Simulation summary

According to PBE, W substituting for Ti in ZrTiH2 (Pmmm) (1 in 8) has a density of states within about 0.4 eV of the Fermi energy of 0.582 states/eV per atom.
At the PW91 level, a sheet of WSTe (P-3m1) (1 layer) (remark: doubtful) shows an ionisation energy of 4.35 eV.
According to PBE, the (111) facet of L12 Pd3Fe (Pm-3m) (11.0 Å film) has a maximum local spin moment of 3.408 μB.
At the PET-MAD-S 1.6 (machine-learned potential) level, neutral antisite Pt on the Se sublattice (site 3 of 5) in a sheet of Pt3SSe5 (27-atom cell, from the pure elements) shows a defect formation energy of 2.47 eV.
According to PET-OMat-S (machine-learned potential), the (010) surface of MoPt2-type VPt2 (Immm) (5.7 Å film) has an E_surf of 2.53 J/m².
According to PBEsol, Cu on the Zn site (site 2 of 3) in ordered Mg0.5Zn0.5O (Cm) (1 in 9) has an a-axis length of 10.72 Å, a b of 3.241 Å, a unit-cell parameter c of 9.037 Å, an average distance from the dopant site to its 4 nearest neighbors of 1.988 Å and a ΔV_atom/V_atom of -0.157 %.
At the PBEsol level, F on the O site in anatase-type tin dioxide (1 in 20) shows an a-axis length of 4.036 Å, a unit-cell parameter c of 10.44 Å, an average distance from the dopant site to its 3 nearest neighbors of 2.258 Å and a ΔV_atom/V_atom of 2.387 %.
According to PBE, LiBeAs (P4/nmm) has a calculated widest DOS gap near the Fermi level E_F of 1.006 eV and a calculated energy gap between occupied and unoccupied states of 1.006 eV.
At the LDA level, an ultrathin sheet of SnGeSb4Se8 (Cm) (1 layer) (remark: doubtful: the gap is so narrow that the bands may be crossed or inverted) shows a calculated minimum vertical band gap of 0.311 eV.
At the PBE level, a (100) thin film of ordered W0.5Mo0.5Si2 (about 8 Å thick ({001} on the underlying tetragonal axes), with Ge for the outermost Si) shows an E_vac − E_F of 4.42 eV.
At the HSE06@PBE level, a sheet of 3R-MoSe2 (R3m) (2 layers) (remark: doubtful) shows an ionisation energy of 5.14 eV.
At the PBEsol level, a (100) film of Al2O3 (about 12 Å thick) shows an ionisation energy of 6.97 eV.